1. MgYAuCu, (110) thin film, about 7 Å thick, with Li for the outermost Au: DFT-PBEsol (remark: doubtful) D(E) averaged from about 0.2 eV below to about 0.2 eV above E_F 0.717 states/eV per atom
2. Hf2Nb2S5Te3 (space group Pm), tellurium-site bismuth (site 3 of 3), 1 in 6: HSE06+D3(BJ) (remark: doubtful: the average over energy may be far from the value at the Fermi level itself, and can even change the other way) D(E) averaged from about 0.4 eV below to about 0.4 eV above E_F 0.359 states/eV per atom
3. RbLaSe2 (space group R-3m), (11-20) facet, 17.6 Å film: r2SCAN+D3(BJ) surface formation energy 0.71 J/m2
4. Na2LiTaS4 (space group P-42m), Zr substituting for Ta, 1 in 4: AM05 substitution energy 0.95 eV